First-principles data

r2SCAN on r2SCAN+rVV10 geometries gives a surface Ru atom (bonded to H, O and 9 Ru; 1.1 Å below the adsorbate-free surface's top heavy atom; one of 6 alike) beside reacted trisilylamine (split into H4NSi3 (on O and Ru) and 5 × H (on Ru)) on Ru(0001), with a quarter layer of O in hcp hollows (2×2) (coverage 0.99 per nm²) (remark: other products may be lower) a Bader charge on Ru in the ground state of 0.28 e and a Bader charge on Ru in the core-hole state, including the charge of the hole of -0.04 e.

scalar-relativistic LDA gives an isolated neutral H–B atom pair (energies in the center-of-mass system, classical scattering by the repulsive branch of the lowest state identified) (remark: not checked against measurements) a momentum-transfer cross section at 100 eV of 0.349 Å², a momentum-transfer cross section at 300 eV of 0.108 Å² and a momentum-transfer cross section at 1000 eV of 0.0223 Å².

r2SCAN+rVV10 predicts that a freestanding 6-cation-layer (100) slab cleaved from bulk C2/m β-Ga₂O₃ (12.2 × 3.0 × 5.8 Å cell setting, 2×1 lateral supercell, uptake of 4 HF per 35 Å² of each surface) (remark: not checked against measurements; some molecules are loosely bound and turn easily; sensitive to the arrangement of H) has an abs(E_vac(top face) − E_vac(bottom face)) of 0.00 eV and an ionization potential change ΔI compared with the bare slab (bulk valence band top to vacuum level, both faces averaged) of 1.01 eV.

r2SCAN+rVV10 gives the reaction GeH3* → GeH2* + H* (decomposition of an adsorbed fragment; the group's H moves to a surface Si atom that is bonded to its site, and its Ge atom bonds to a surface Si atom that is bonded to its site) at neighbouring atoms of two dimers in one row (Si-GeH3 and Si-H) on (001)-(2×1) surface of Si, clean away from the reaction site (surface supercell of 2.36 nm²) (remark: not checked against measurements; a state with two lone dangling bonds may have a lower, spin-polarized form; the path was followed in a higher electronic state) a reaction energy (negative = exothermic) of -0.31 eV.

r2SCAN gives an In atom (bonded to 5 O and 1 H; to 6 O without the defect; 1.95 Å from the defect) at an O vacancy holding two H (charge +2; as one H on metal and a hydroxyl; the missing O was bonded to 2 In and 1 Zn; nearest metals In at 2.1 Å, In at 2.1 Å, Zn at 2.6 Å, Zn at 3.6 Å and Zn at 3.6 Å) in amorphous InGaZnO4 of low density (5.53 g/cm³) (remark: such values missed their lab check, which had only other elements; a learned potential made the glass) a QCC C_Q for In-115 of -110 MHz and a quadrupole asymmetry parameter η of 0.85.

transition-state theory on optB88-vdW//r2SCAN+rVV10 gives the reaction Ru(dmbd)(CO)2* + H2 → Ru(dmbd)(CO)(H2)* + CO (with the co-reactant's H-H bond parted) on amorphous Al2O3 with 7.2 OH per nm², carrying the product of Ru(dmbd)(CO)3 → Ru(dmbd)(CO)2* + CO (1.11 nm² cell, gas at 10 Pa) (remark: not checked against measurements; one patch of a glass that a learned potential made; the slab has a lower form; with estimated vibrations) a log10 of the net rate per site in s⁻¹ at 150 °C, for this reaction in the absence of competing ones of -17.0, a log10 of the net rate per site in s⁻¹ at 250 °C, for this reaction in the absence of competing ones of -13.3, a log10 of the net rate per site in s⁻¹ at 350 °C, for this reaction in the absence of competing ones of -10.7 and a log10 of the net rate per site in s⁻¹ at 450 °C, for this reaction in the absence of competing ones of -8.9.

ωB97M-V//ωB97X-D3(BJ) gives the gas-phase dissociative electron attachment e⁻ + ZrOCl2 → ZrCl2⁻ + O (remark: not checked against measurements) a 0 K thermochemical threshold energy of 5.99 eV.

CCSD(T)//ωB97X-D3(BJ) predicts that gaseous NbS2 (name: niobium disulfide) (remark: not checked against measurements) has a vertical IE of 7.80 eV, an AIE of 7.84 eV, an E(neutral) − E(anion) with both at the neutral equilibrium geometry of 1.84 eV, an electron affinity (adiabatic) of 2.09 eV and a vertical photodetachment energy of the anion of 2.32 eV.

HSE06 gives a Si3≡C• dangling bond near the SiO₂/4H-SiC(112̄0) interface (interface 2, depth 0.9 Å on the 4H-SiC side) (remark: one site in one model; this method failed its lab check) a defect level (0/-1) above EV of 4H-SiC of 1.94 eV, a 0/-1 defect level measured down from the conduction-band bottom of 4H-SiC of 1.20 eV, a thermodynamic charge-state transition energy (0/-1) measured from the valence band top of amorphous SiO₂ of 4.05 eV and an EC − Et (0/-1, a-SiO₂) of 3.42 eV.

r2SCAN+rVV10 predicts that monoclinic (P21/c) ZrO2 with Ti on 6.25% of the cation sites (clamped to the polar phase's (001) plane at +3% biaxial strain, in its own lowest orientation, one quasi-random Zr30Ti2O64 cell) (remark: not checked against measurements) has an energy relative to the polar o-phase (Pca2_1) film of -88.3 meV per formula unit.

HSE06 on r2SCAN geometries gives a Zn atom (bonded to 4 O; 2.69 Å from the defect) at an O vacancy holding two H (charge +2; as one H on metal and a hydroxyl; the missing O was bonded to 1 In, 1 Ga and 2 Zn; nearest metals Ga at 1.9 Å, Zn at 2.0 Å, Zn at 2.2 Å, In at 3.1 Å and Ga at 3.5 Å) in amorphous mixed oxide of indium, gallium and zinc in the atomic proportions 1:3:6 (remark: such values missed their lab check; a learned potential made the glass; the sign means little, as η is near 1) a nuclear quadrupole coupling constant C_Q of ⁶⁷Zn of -12.1 MHz.

rev-vdW-DF2 predicts that the (0001) surface plane of Ti₅Si₃ [P6₃/mcm] (outer planes as cut: Ti2/Ti3Si3/Ti2/Ti3Si3 at depths of 0.0/1.3/2.6/3.8 Å) (remark: not checked against measurements) has a specific surface energy (at mid-range chemical potentials) of 2.34 J m⁻², a specific surface energy (Si-poor limit) of 2.23 J m⁻² and a specific surface energy (Si-rich limit) of 2.44 J m⁻².

PBEsol gives Ti substituting for Si at the coincidence interface of C54 TiSi2(001) with Si-terminated 3C-SiC(111) (a single antisite atom per 0.59 nm², 3:7 in-plane cell ratio, misoriented by 10.7°, SiC strained 1.6%/1%, shortest axis taken as a and longest as c) (remark: the same calculation in r2SCAN missed its lab check; an idealized interface, with no sites tried inside the SiC) a Rice–Wang ΔW per antisite atom segregated to the TiSi₂ fracture surface (negative if embrittling) of 0.37 eV.

transition-state theory on rev-vdW-DF2//r2SCAN+rVV10 predicts that the reaction H* + H* → H2(g) (recombinative desorption) at the two atoms of one dimer (Si-H and Si-H) on otherwise clean Si0.25Ge0.75(001)-2×1 (2.51 nm² cell) (remark: r2SCAN+rVV10 missed its lab check on barriers; one random arrangement of the alloy) has a decadic logarithm of the kinetic constant for passing over the barrier, k in s⁻¹, at 300 °C of -5.7, a decadic logarithm of the kinetic constant for passing over the barrier, k in s⁻¹, at 400 °C of -2.8 and a decadic logarithm of the kinetic constant for passing over the barrier, k in s⁻¹, at 500 °C of -0.7.

HSE06 ΔSCF on r2SCAN+rVV10 geometries gives a C atom (bonded to 3 H and Al; one of 2 alike) of intact adsorbed AlMe3 on clean AlN(101̄0) slab (1.08 nm⁻² coverage) (remark: not checked against measurements; at best metastable, as a reacted form is lower) a C 1s CLS (reference: C bonded to 3 H and Al in TMAl gas) of -1.55 eV.

ωB97M-V//r2SCAN+rVV10 gives BuNH2 adsorbed on bare monoclinic WO3(001) (molecularly adsorbed at 0.92 per nm²) an E_ads (negative for stable adsorption) of -1.90 eV.

PBEsol predicts that tungsten at the coincidence-lattice interface between Mo(110) and the Si-terminated (111) face of cubic 3C-SiC (one impurity atom per 0.84 nm², near-coincidence match of 6:5 surface cells, in-plane rotation 19.5°, misfit accommodated by straining SiC 2.3% and 0.2%) (remark: the same calculation in r2SCAN missed its lab check; an idealized interface, with no sites tried inside the SiC; includes a transfer of charge that parted faces wouldn't have) has a change in ideal work of separation per segregant atom, Rice-Wang thermodynamic model, segregant on the SiC fracture surface (negative if embrittling) of 2.45 eV.

r2SCAN+rVV10 gives a full inhibitor layer of hexanethiol (bound by HexSH → C6H13S* + H*, opening a bond of the surface) on amorphous Si3N4 with 4.3 NH2 and 4.3 NH per nm² (1.16 nm² cell, 2.6 molecules per nm²) (remark: one patch of a glass that a learned potential made; sensitive to the site; the slab has a lower form; this layer may not form) a mean S-Si bond length to the surface of 2.17 Å, a mean Bader charge summed over the atoms of a molecule's largest adsorbed fragment of -0.73 e and a dipole moment change per cell with respect to the uninhibited surface (positive end outward = positive) of 0.07 e Å.

harmonic transition-state theory on optB88-vdW//rev-vdW-DF2 gives the reaction C6H6* → CHCHCHCHCHCH* on W(110) (remark: the same calculation in rev-vdW-DF2 missed its lab check on barriers) a base-10 logarithm of the forward reaction rate constant in s⁻¹ at 200 °C of 2.7, a base-10 logarithm of the forward reaction rate constant in s⁻¹ at 300 °C of 4.5, a base-10 logarithm of the forward reaction rate constant in s⁻¹ at 400 °C of 5.7, a log10 of the reverse rate constant in s⁻¹ at 300 °C of 0.9 and a log10 of the reactive sticking coefficient at 300 °C of 0.0.

one-shot HSE06 on r2SCAN+rVV10 orbitals and geometries gives a free-standing ZrO₂ slab (parent phase: monoclinic P21/c, orientation: (111), cation layers: 4) (before adsorption) (remark: not checked against measurements; the k-mesh can miss a band edge) a VBM depth below the mean vacuum level of the two faces of 7.85 eV, an average electron affinity (EA) of the top and bottom surfaces of 2.39 eV and a computed band gap (counting any surface states) of 5.46 eV.

HSE06 gives the Ti_Al defect in ordered In₀.₇₅Al₀.₂₅As [P4̄3m] (ordered phase of the alloy) (remark: this method missed its lab check on levels) a ZPL energy for electron capture by the +1 charge state of 0.56 eV, a structural relaxation energy after a defect of charge +1 captures an electron of 0.16 eV, an average phonon energy for electron capture in charge state +1 of 25 meV, a lower-bound estimate of the Huang–Rhys parameter S for electron trapping in charge state +1 of 6.4, a classical electron capture barrier for charge state +1 of 0.25 eV and an emission maximum assuming radiative electron capture by a center of charge +1 of 0.40 eV.

ωB97M(2) with measured sublimation enthalpies and rev-vdW-DF2's formation energy of the solid predicts that the reaction Co(Me-amd)2(g) + 2 SiH3N(CH3)2(g) → CoSi2(s) + HMe-amd(g) + CH3NCNCH3(g) + 2 HN(CH3)2(g) + 1/2 C2H4(g) + 2 H2(g) (HMe-amd: N,N'-dimethylacetamidine, Me-amd: N,N'-dimethylacetamidinate) (remark: the same calculation in ωB97M-V missed its lab check) has an enthalpy of reaction at 298 K of -0.35 eV.

r2SCAN on r2SCAN+rVV10 geometries gives the reaction Si-O + HBr → Si-Br + H-O of one molecule with one Si-O bond in PSG with a 1:8 P:Si atomic ratio (modeled as Si₃₂P₄O₇₄) (attack on Si bonded to 4 O, cleaving one 1.63 Å bond to O that bridges 2 Si at 137°, site chosen for low product energy) (remark: barely checked against measurements; the glass is a bond-switching model; probably about 0.2 eV too low, to judge by coupled cluster on molecules) a TS energy (relative to the isolated molecule and bare glass) of 2.54 eV and a reaction barrier measured from the molecule's most stable state beside the bond of 2.69 eV.

ωB97M-V//ωB97X-D3(BJ) predicts that an intermediate species in the gas-phase formation of MoO(SiCl₃)Cl₂ from MoOCl₃ and SiCl₂ via insertion (doublet, with both the old and the new bonds) (remark: not checked against measurements) has an enthalpy minus the summed enthalpies of the isolated reactants, all at 298 K of -122.6 kJ mol⁻¹.